DFT results

Ba2AgO2Cl (R-3m)
functional: HSE
theoretical Eg: 4.03 eV

Ca2Ir2Mg (Immm, No. 71), (001) facet
functional: r²SCAN
work function Φ: 2.07 eV